Computed values

first transition state in the aqueous cleavage of the Ge-O bond of Ge(OH)F2-OSiH3 (a cluster model of SiGe's oxide) by acid hydrolysis with H3O⁺, 3 further explicit waters, etchant at 1 mol/L, associative path; at this point: Ge-O forms / B3LYP-D4/C-PCM / length of the Ge–O bond to the leaving group 1.755 Å / abs(ν_imag) 79 1/cm / internuclear distance of the nascent Ge–O bond 2.795 Å / angle between the forming bond and the leaving-group bond 80 deg
fourth transition state in the aqueous cleavage of the Ge-O bond of GeF3-OSi(OH)3 (a cluster model of a silicate of Ge) by H2O2 (keeping its O-O bond), 3 further explicit waters, etchant at 1 mol/L, associative path; at this point: Ge-O breaks / B3LYP-D4/C-PCM / length of the Ge–O bond to the leaving group 2.761 Å / abs(ν_imag) 61 1/cm
TS1 of Ge-O bond cleavage in the GeO₂ cluster model Ge(OGeH₃)₂(OH)-OGeH₃ by H₂O₂ in water, with the O-O bond of H₂O₂ retained, 3 further explicit waters, etchant at 1 mol/L, associative path; at this point: Ge-O forms and 2 H transfers / B3LYP-D4/C-PCM / length of the Ge–O bond to the leaving group 1.824 Å / abs(ν_imag) 617 1/cm / internuclear distance of the nascent Ge–O bond 2.021 Å / angle between the forming bond and the leaving-group bond 84 deg
second transition state in the aqueous acid hydrolysis of the Ge-O bond of Ge(OH)₃-OGe(OH)₃ (a cluster model of GeO₂) by H₃O⁺, no further explicit waters, etchant at 1 mol/L, associative path; at this point: Ge-O breaks / B3LYP-D4/C-PCM / length of the Ge–O bond to the leaving group 2.536 Å / abs(ν_imag) 39 1/cm
second transition state in the aqueous cleavage of the Ge-O bond of GeF3-OSi(OH)3 (a cluster model of a silicate of Ge) by water, 3 further explicit waters, in pure water, associative path; at this point: Ge-O forms / B3LYP-D4/C-PCM / length of the Ge–O bond to the leaving group 1.771 Å / abs(ν_imag) 118 1/cm / internuclear distance of the nascent Ge–O bond 3.135 Å / angle between the forming bond and the leaving-group bond 81 deg